Simulation summary

| Formula | Space group | Functional | Remark | Result |
|---|---|---|---|---|
| hexagonal In$_3$IrSc$_3$Si$_2$ | P$\bar{6}$2m | DFT (r2SCAN) | - | shear modulus 61.5 GPa; Young's modulus 154 GPa; Poisson ratio 0.25; density 6.88 g/cm³; hydrostatic bulk modulus 104 GPa; universal anisotropy index 0.12 |
| Ca2GaSn4 | I4/mmm | DFT (r2SCAN) | - | absorption of a small sphere in water (400 to 700 nm) 16 μm²/μm³; absorption of a small sphere in water (700 to 1350 nm) 2.8 μm²/μm³ |
| LaY2Ag6 | P6/mmm | DFT (r2SCAN) | - | field gradient Vzz (La) 11.4 ×10²¹ V/m²; field gradient's asymmetry (La) 0.00; quadrupole coupling size (La) 56.9 MHz; highest NQR line (La) 12.2 MHz; field gradient Vzz (Y) -0.51 ×10²¹ V/m²; field gradient's asymmetry (Y) 0.00 |
| Nd4N2Se3 | C2/c | r2SCAN shifted to the HSE06 gap | 4f levels left out | theoretical onset above band gap 0.28 eV; onset of direct absorption at 10 per μm 3.24 eV; direct absorption at 589 nm 0.00 per μm; efficiency of an ideal solar cell 0.5 μm thick by direct absorption 12.4 % |
| monoclinic Sn$_4$Ni$_2$Y$_3$ | C2/m | DFT (r2SCAN) | - | elastic constant (C46) 5.4 GPa |
| trigonal PuRhAcO$_6$ | P312 | r2SCAN+U | - | electrons per atom (filled shells, Rh 4d) 7.1; band centre from the valence band top (filled shells, Rh 4d) -2.86 eV; electrons per atom (filled shells, Ac 6d) 0.9; band centre from the valence band top (filled shells, Ac 6d) -3.89 eV; electrons per atom (filled shells, Ac 5f) 0.4; band centre from the valence band top (filled shells, Ac 5f) -3.20 eV |
| orthorhombic La$_2$CaO$_4$ | Pnma | DFT (r2SCAN) | - | distance to the next valence band 0.00 eV |
| tetragonal Al$_5$Ag | P4/mmm | DFT (r2SCAN) | - | formation energy 0.01 eV per atom |